Calculated properties

Compound	Symmetry	Case	Theory	r2SCAN Weyl node separation Δk for the nodes nearest EF [Å⁻¹]
Fe2Sr3B4C4AsP	Aea2	spins: c	r2SCAN with spin-orbit coupling	0.00